DFT results

K₂Mg(CO₃)₂ (potassium magnesium carbonate) (R3̄m, rhombohedral)
functional: r2SCAN
bulk-to-shear modulus ratio: 2.32
longitudinal wave velocity: 6.00 km/s
shear sound velocity: 3.14 km/s
v_m: 3.52 km/s
Debye characteristic temperature: 457 K
minimum phonon thermal conductivity: 1.3 W/(m K)